Simulation summary

formula & space group & method & effective mass of holes in the a direction [mₑ] & hole effective mass along c [mₑ] & hole effective mass along the b axis [mₑ] \\
\hline
Ag3PdF6 & Fmmm & r2SCAN meta-GGA & 3.3 & 13 & 15 \\